{"formula": "GeBiSbSe4", "sg": "R3m, No. 160", "xc": "rev-vdW-DF2", "volume [Å3/atom]": 26.7}
{"formula": "HfZrNbN3", "sg": "I4mm, No. 107", "case": "+2% biaxial strain parallel to (001)", "xc": "PET-MAD-S 1.6 (machine-learned potential)", "volume [Å3/atom]": 12.0}
{"formula": "Ba2ZrTiO6", "sg": "P4/mmm, No. 123", "case": "+2% biaxial strain parallel to (100)", "xc": "DFT (PBEsol)", "elastic strain energy [meV per atom]": 10.97, "average in-plane stress (tensile positive) [GPa]": 6.372}
{"formula": "ZnSnO2", "sg": "P4mm, No. 99", "xc": "PBE+D3(BJ)", "remark": "doubtful", "me* [m_0]": 0.32}